Calculated properties

## ZnInMoF6 in P312
r2SCAN+U results
average phonon frequency of the Zn atoms: 182 1/cm
average phonon frequency of the In atoms: 53 1/cm
average phonon frequency of the Mo atoms: 221 1/cm
average phonon frequency of the F atoms: 272 1/cm

## Cs2Pd3Se4 in #69
r2SCAN+rVV10 results
average phonon frequency of the Cs atoms: 57 1/cm
average phonon frequency of the Pd atoms: 145 1/cm
average phonon frequency of the Se atoms: 151 1/cm